Formula & Space group & Case & Theory & Result \\
\hline
AlKSbH & #160 & (0001)-plane biaxial strain: +2% & PBEsol+D4 & elastic strain energy 5.258 meV per atom; mean in-plane normal stress in the tension-positive convention 1.638 GPa \\
Al$_{4}$InN$_{5}$ & #166 & (0001)-plane biaxial strain: -1.6% & PBEsol & elastic strain energy 9.632 meV per atom; mean in-plane normal stress in the tension-positive convention -10.66 GPa \\
Zn$_{2}$Si$_{2}$PAs$_{3}$ & #5 & (001)-plane biaxial strain: +3% & r2SCAN & elastic strain energy 17.84 meV per atom; mean in-plane normal stress in the tension-positive convention 4.414 GPa \\
PbCdSn2Te4 & P2/m & -1.6% uniaxial strain along [001] & HSE06 & elastic strain energy 1.227 meV per atom; σ$_{uniaxial}$ (tensile > 0) -0.761 GPa \\
Li$_{3}$K$_{2}$I$_{5}$ & #12 & +5.4% [001]/[010] shear strain & MACE-MPA-0+D3(BJ) (machine-learned potential) & elastic strain energy 2.412 meV per atom; tangential stress 0.434 GPa \\
Ge$_{4}$Sn$_{2}$S$_{4}$TeSe & #8 & (001)-plane biaxial strain: -1% & PBEsol & elastic strain energy 1.560 meV per atom; mean in-plane normal stress in the tension-positive convention -1.150 GPa \\
BaCu2GeSe4 & I222 & +1.5% biaxial strain in the (001) plane, other dimensions held & r2SCAN+rVV10 & elastic strain energy 3.322 meV per atom; mean in-plane normal stress in the tension-positive convention 1.355 GPa \\
strontium orthostannate & #64 & (100)-plane biaxial strain: -2% & r2SCAN+D3(BJ) & elastic strain energy 9.826 meV per atom; mean in-plane normal stress in the tension-positive convention -5.493 GPa \\
Mg$_{5}$Se$_{2}$Te$_{3}$ & #119 & +1.6% axial strain in the [001] direction & PBEsol & elastic strain energy 0.440 meV per atom; σ$_{uniaxial}$ (tensile > 0) 0.300 GPa \\
Rb$_{2}$HOBr & #11 & +1% strain along [001], no Poisson relaxation & r2SCAN & elastic strain energy 0.252 meV per atom; σ$_{uniaxial}$ (tensile > 0) 0.304 GPa \\
CaBa$_{3}$Te$_{4}$ & #65 & (001)-plane biaxial strain: -2% & PBEsol & elastic strain energy 6.435 meV per atom; mean in-plane normal stress in the tension-positive convention -1.357 GPa \\
Al$_{2}$B$_{4}$N$_{3}$P$_{3}$ & #21 & +3% strain along [100], no Poisson relaxation & r2SCAN & elastic strain energy 11.80 meV per atom; σ$_{uniaxial}$ (tensile > 0) 12.45 GPa \\
calcium magnesium oxide & #59 & (001)-plane biaxial strain: +0.8% & r2SCAN & elastic strain energy 1.333 meV per atom; mean in-plane normal stress in the tension-positive convention 2.278 GPa \\
Mg2SiO4 & Fd-3m & +2% biaxial strain in the (110) plane & rigid-ion Morse (force field) & elastic strain energy 8.142 meV per atom; mean in-plane normal stress in the tension-positive convention 6.564 GPa \\
La3AuS6 & P-1 & -1.2% biaxial strain in the (001) plane & r2SCAN+SOC & elastic strain energy 2.408 meV per atom; mean in-plane normal stress in the tension-positive convention -1.247 GPa \\
Ag & Fm-3m & +2% uniaxial strain along [110], other dimensions held & MEAM (force field) & elastic strain energy 3.202 meV per atom; σ$_{uniaxial}$ (tensile > 0) 2.909 GPa \\